DFT results

We ran TPSSh on barium magnesium cadmium arsenide (Ba2MgCdAs4) (space group No. 119) and found that its calculated VBM–CBM gap is 0.38 eV.
When double perovskite YBa2SbO6 (space group No. 225) is calculated with GW (G0W0 from r²SCAN), the calculated direct band gap is 6.223 eV and the median optical excitation energy is 11.37 eV.
When TiMo4Ge3 (space group I4/mmm) is calculated with PBEsol, the mean density of states in a window of roughly ±0.2 eV centred on EF is 0.900 states/eV per atom.
When magnesium mercury zinc telluride (MgHgZn2Te4) (space group No. 39) is calculated with PET-OMAD-S+D3(BJ) (machine-learned potential), the GH is 15.54 GPa, the polycrystalline Young's modulus (Hill) is 42.04 GPa, the maximum phonon frequency at Γ (simulation cell) is 268.4 cm-1, the ΔE vs. I-42m order is -3.871 meV/atom, the polycrystalline Poisson's ratio ν (Hill average) is 0.353 and the longitudinal acoustic velocity (polycrystalline average) is 3.359 km/s.
We ran MACE-MPA-0 (machine-learned potential) on IrRhMo4WTa (space group No. 25) and found that its atomic volume is 15.6 Å^3/atom.
We ran r2SCAN on Ga3In4P6Sb (space group No. 160) and found that its incompressibility is 69 GPa.
We ran LDA on vanadium selenide (VSe2) (space group No. 186) (with the lattice vectors of TaSe2) and found that its magnetic moment is 0.25 μB/atom.
We ran PBEsol on the V-Fe-Ir compound V4FeIr5 (space group No. 123) and found that its mean density of states in a window of roughly ±0.2 eV centred on EF is 1.127 states/eV per atom, its spin polarisation in the vicinity of the Fermi level is 3.45 %, its largest local spin magnetic moment μ_spin is 2.261 μ_B, its E_MCA (positive: easy axis, negative: easy plane) is -0.173 meV/atom, its volumetric magnetocrystalline anisotropy Kmc (positive for easy axis, negative for easy plane) is -2.085 MJ/m³ and its orbital magnetic moment of the most magnetic element is 0.048 μ_B.